DFT results

[scalar-relativistic LDA] an isolated pair of neutral Ge and Bi atoms, lowest electronic state found, relative to the separate atoms (remark: not checked against measurements; lacks spin-orbit coupling, which matters here): interatomic potential energy U(r) at r = 1.1 Å = 138.0 eV, interatomic potential energy U(r) at r = 1.2 Å = 87.16 eV, interatomic potential energy U(r) at r = 1.3 Å = 55.32 eV, interatomic potential energy U(r) at r = 1.4 Å = 34.89 eV, interatomic potential energy U(r) at r = 1.5 Å = 21.52 eV, interatomic potential energy U(r) at r = 1.6 Å = 12.64 eV
[scalar-relativistic Hartree-Fock] isolated neutral He–Rb atom pair, most stable electronic state found, E = 0 for the dissociated atoms (remark: not checked against measurements): interatomic potential energy U(r) at r = 1.3 Å = 10.27 eV, interatomic potential energy U(r) at r = 1.4 Å = 7.393 eV, interatomic potential energy U(r) at r = 1.5 Å = 5.290 eV, interatomic potential energy U(r) at r = 1.6 Å = 3.770 eV, interatomic potential energy U(r) at r = 1.8 Å = 1.912 eV, interatomic potential energy U(r) at r = 2 Å = 0.989 eV
[scalar-relativistic ωB97M-V] isolated neutral Li–N atom pair, most stable electronic state found, E = 0 for the dissociated atoms (remark: not checked against measurements): interatomic potential energy U(r) at r = 1.2 Å = 1.860 eV, interatomic potential energy U(r) at r = 1.3 Å = 0.289 eV, interatomic potential energy U(r) at r = 1.4 Å = -0.668 eV, interatomic potential energy U(r) at r = 1.5 Å = -1.212 eV
[scalar-relativistic LDA] isolated neutral B–Se atom pair, most stable electronic state found, E = 0 for the dissociated atoms (remark: not checked against measurements): interatomic potential energy U(r) at r = 0.1 Å = 11775.0 eV, interatomic potential energy U(r) at r = 0.125 Å = 8143.1 eV, interatomic potential energy U(r) at r = 0.15 Å = 5875.0 eV, interatomic potential energy U(r) at r = 0.2 Å = 3345.1 eV, interatomic potential energy U(r) at r = 0.25 Å = 2100.7 eV, interatomic potential energy U(r) at r = 0.3 Å = 1425.1 eV
[scalar-relativistic LDA] isolated neutral O–Ne atom pair, most stable electronic state found, E = 0 for the dissociated atoms (remark: not checked against measurements): interatomic potential energy U(r) at r = 2.2 Å = -0.015 eV, interatomic potential energy U(r) at r = 2.4 Å = -0.042 eV, interatomic potential energy U(r) at r = 2.6 Å = -0.040 eV
[scalar-relativistic LDA] an isolated pair of neutral Ni and Hf atoms, lowest electronic state found, relative to the separate atoms (remark: not checked against measurements; lacks spin-orbit coupling, which matters here): interatomic potential energy U(r) at r = 1.6 Å = 0.370 eV, interatomic potential energy U(r) at r = 1.8 Å = -3.610 eV, interatomic potential energy U(r) at r = 2 Å = -4.840 eV
[scalar-relativistic MP2] isolated neutral Si–Nb atom pair, most stable electronic state found, E = 0 for the dissociated atoms (remark: not checked against measurements): interatomic potential energy U(r) at r = 0.6 Å = 628.2 eV, interatomic potential energy U(r) at r = 0.7 Å = 385.1 eV, interatomic potential energy U(r) at r = 0.8 Å = 250.0 eV, interatomic potential energy U(r) at r = 0.9 Å = 164.8 eV, interatomic potential energy U(r) at r = 1 Å = 106.5 eV, interatomic potential energy U(r) at r = 1.1 Å = 67.93 eV
[scalar-relativistic r²SCAN] an isolated pair of neutral He and Ne atoms, lowest electronic state found, relative to the separate atoms (remark: this method missed its lab check on noble gases' repulsion below 80 eV): interatomic potential energy U(r) at r = 1.2 Å = 4.502 eV, interatomic potential energy U(r) at r = 1.3 Å = 2.944 eV, interatomic potential energy U(r) at r = 1.4 Å = 1.916 eV, interatomic potential energy U(r) at r = 1.5 Å = 1.242 eV, interatomic potential energy U(r) at r = 1.6 Å = 0.801 eV, interatomic potential energy U(r) at r = 1.8 Å = 0.329 eV
[scalar-relativistic CCSD(T)] isolated neutral B–P atom pair, most stable electronic state found, E = 0 for the dissociated atoms (remark: not checked against measurements): interatomic potential energy U(r) at r = 0.07 Å = 9753.1 eV, interatomic potential energy U(r) at r = 0.1 Å = 5798.2 eV, interatomic potential energy U(r) at r = 0.125 Å = 4078.3 eV, interatomic potential energy U(r) at r = 0.2 Å = 1839.4 eV, interatomic potential energy U(r) at r = 0.25 Å = 1219.6 eV, interatomic potential energy U(r) at r = 0.3 Å = 838.4 eV
[scalar-relativistic Hartree-Fock] isolated neutral F–Ga atom pair, most stable electronic state found, E = 0 for the dissociated atoms (remark: not checked against measurements): interatomic potential energy U(r) at r = 0.15 Å = 9414.2 eV, interatomic potential energy U(r) at r = 0.2 Å = 5362.1 eV, interatomic potential energy U(r) at r = 0.25 Å = 3397.7 eV, interatomic potential energy U(r) at r = 0.3 Å = 2283.3 eV, interatomic potential energy U(r) at r = 0.35 Å = 1536.0 eV, interatomic potential energy U(r) at r = 0.4 Å = 1059.1 eV
[scalar-relativistic r²SCAN] isolated neutral Ga–Hg atom pair, most stable electronic state found, E = 0 for the dissociated atoms (remark: not checked against measurements): interatomic potential energy U(r) at r = 2.4 Å = -0.167 eV, interatomic potential energy U(r) at r = 2.6 Å = -0.343 eV
[scalar-relativistic ωB97M-V] isolated neutral Rb–Re atom pair, most stable electronic state found, E = 0 for the dissociated atoms (remark: not checked against measurements; lacks spin-orbit coupling, which matters here): interatomic potential energy U(r) at r = 1.8 Å = 8.381 eV, interatomic potential energy U(r) at r = 2 Å = 4.202 eV, interatomic potential energy U(r) at r = 2.2 Å = 2.293 eV, interatomic potential energy U(r) at r = 2.4 Å = 1.170 eV, interatomic potential energy U(r) at r = 2.6 Å = 0.525 eV, interatomic potential energy U(r) at r = 2.8 Å = 0.171 eV
[scalar-relativistic ωB97M-V] isolated neutral Pd–In atom pair, most stable electronic state found, E = 0 for the dissociated atoms (remark: not checked against measurements): interatomic potential energy U(r) at r = 0.35 Å = 8713.0 eV, interatomic potential energy U(r) at r = 0.4 Å = 5997.0 eV, interatomic potential energy U(r) at r = 0.45 Å = 4323.5 eV, interatomic potential energy U(r) at r = 0.5 Å = 3213.6 eV, interatomic potential energy U(r) at r = 0.6 Å = 1834.4 eV, interatomic potential energy U(r) at r = 0.7 Å = 1048.0 eV
[scalar-relativistic r²SCAN] an isolated pair of neutral Be and Mg atoms, lowest electronic state found, relative to the separate atoms (remark: not checked against measurements): interatomic potential energy U(r) at r = 0.05 Å = 9944.4 eV, interatomic potential energy U(r) at r = 0.07 Å = 6377.3 eV, interatomic potential energy U(r) at r = 0.1 Å = 3825.9 eV, interatomic potential energy U(r) at r = 0.125 Å = 2696.9 eV, interatomic potential energy U(r) at r = 0.15 Å = 1986.2 eV, interatomic potential energy U(r) at r = 0.2 Å = 1185.8 eV
[scalar-relativistic MP2] isolated neutral Ca–Sc atom pair, most stable electronic state found, E = 0 for the dissociated atoms (remark: not checked against measurements): interatomic potential energy U(r) at r = 2.6 Å = 0.976 eV, interatomic potential energy U(r) at r = 2.8 Å = 0.906 eV
[scalar-relativistic Hartree-Fock] isolated neutral N–Te atom pair, most stable electronic state found, E = 0 for the dissociated atoms (remark: not checked against measurements): interatomic potential energy U(r) at r = 0.45 Å = 1040.7 eV, interatomic potential energy U(r) at r = 0.5 Å = 774.0 eV, interatomic potential energy U(r) at r = 0.6 Å = 441.5 eV, interatomic potential energy U(r) at r = 0.7 Å = 265.3 eV, interatomic potential energy U(r) at r = 0.8 Å = 166.9 eV, interatomic potential energy U(r) at r = 0.9 Å = 108.5 eV
[scalar-relativistic PBE0] isolated neutral He–Cd atom pair, most stable electronic state found, E = 0 for the dissociated atoms (remark: not checked against measurements): interatomic potential energy U(r) at r = 2.2 Å = 0.505 eV, interatomic potential energy U(r) at r = 2.4 Å = 0.294 eV, interatomic potential energy U(r) at r = 2.6 Å = 0.169 eV, interatomic potential energy U(r) at r = 2.8 Å = 0.094 eV, interatomic potential energy U(r) at r = 3 Å = 0.051 eV, interatomic potential energy U(r) at r = 3.25 Å = 0.021 eV
[scalar-relativistic CCSD(T)] isolated neutral Kr–Ru atom pair, most stable electronic state found, E = 0 for the dissociated atoms (remark: not checked against measurements): interatomic potential energy U(r) at r = 3 Å = 0.075 eV, interatomic potential energy U(r) at r = 3.25 Å = 0.020 eV
[scalar-relativistic r²SCAN] isolated neutral Ni–Bi atom pair, most stable electronic state found, E = 0 for the dissociated atoms (remark: not checked against measurements; lacks spin-orbit coupling, which matters here): interatomic potential energy U(r) at r = 1.6 Å = 11.23 eV, interatomic potential energy U(r) at r = 1.8 Å = 2.920 eV, interatomic potential energy U(r) at r = 2 Å = -0.326 eV, interatomic potential energy U(r) at r = 2.2 Å = -1.637 eV
[scalar-relativistic PBE0] isolated neutral Sc–Fe atom pair, most stable electronic state found, E = 0 for the dissociated atoms (remark: not checked against measurements): interatomic potential energy U(r) at r = 1.8 Å = -0.715 eV
[scalar-relativistic MP2] isolated neutral In–Bi atom pair, most stable electronic state found, E = 0 for the dissociated atoms (remark: not checked against measurements; lacks spin-orbit coupling, which matters here): interatomic potential energy U(r) at r = 2 Å = 3.368 eV, interatomic potential energy U(r) at r = 2.2 Å = 0.540 eV, interatomic potential energy U(r) at r = 2.4 Å = -0.561 eV, interatomic potential energy U(r) at r = 2.6 Å = -1.083 eV
[scalar-relativistic ωB97M-V] an isolated pair of neutral Li and Fe atoms, lowest electronic state found, relative to the separate atoms (remark: not checked against measurements): interatomic potential energy U(r) at r = 0.7 Å = 62.41 eV, interatomic potential energy U(r) at r = 0.8 Å = 36.98 eV, interatomic potential energy U(r) at r = 0.9 Å = 22.24 eV, interatomic potential energy U(r) at r = 1 Å = 13.92 eV, interatomic potential energy U(r) at r = 1.1 Å = 8.950 eV, interatomic potential energy U(r) at r = 1.2 Å = 5.841 eV
[scalar-relativistic PBE0] an isolated pair of neutral Be and Zr atoms, lowest electronic state found, relative to the separate atoms (remark: not checked against measurements): interatomic potential energy U(r) at r = 1.4 Å = 5.778 eV, interatomic potential energy U(r) at r = 1.5 Å = 3.940 eV, interatomic potential energy U(r) at r = 1.6 Å = 2.633 eV, interatomic potential energy U(r) at r = 1.8 Å = 0.888 eV, interatomic potential energy U(r) at r = 2 Å = -0.330 eV, interatomic potential energy U(r) at r = 2.2 Å = -0.856 eV
[scalar-relativistic PBE0] an isolated pair of neutral K and Fe atoms, lowest electronic state found, relative to the separate atoms (remark: not checked against measurements): interatomic potential energy U(r) at r = 1.1 Å = 43.20 eV, interatomic potential energy U(r) at r = 1.2 Å = 28.11 eV, interatomic potential energy U(r) at r = 1.3 Å = 18.34 eV, interatomic potential energy U(r) at r = 1.4 Å = 12.09 eV, interatomic potential energy U(r) at r = 1.5 Å = 8.196 eV, interatomic potential energy U(r) at r = 1.6 Å = 5.621 eV